Calculated properties

uncovered TiN(100) compared with amorphous SiO2 having an OH density of 4.1 nm⁻², initial uptake of dichlorobis(cyclopentadienyl)hafnium with no inhibitor, precursor partial pressure 10 Pa / transition-state theory on r2SCAN+rVV10 (no better than guessing on published processes) (remark: this method missed its lab check on sticking probabilities; first steps on ideal surfaces, not a film's selectivity; one patch of a glass that a learned potential made; the limits are for a further step that takes 1 s or no time; the reference surface relaxed to a lower form; the slab has a lower form; this approach missed its lab check on selectivity; uptake on SiO2 may be too low; uptake on TiN(100) may be too low) / lower limit of log10 of the uptake rate on TiN(100) over that on SiO2 at 150 °C -4.1 / lower limit of log10 of the uptake rate on TiN(100) over that on SiO2 at 250 °C -1.3 / lower limit of log10 of the uptake rate on TiN(100) over that on SiO2 at 350 °C -0.7 / upper estimate of the log10 relative uptake rate, TiN (100) versus SiO2, at 150 °C 2.0 / upper estimate of the log10 relative uptake rate, TiN (100) versus SiO2, at 250 °C 3.0 / upper estimate of the log10 relative uptake rate, TiN (100) versus SiO2, at 350 °C 3.6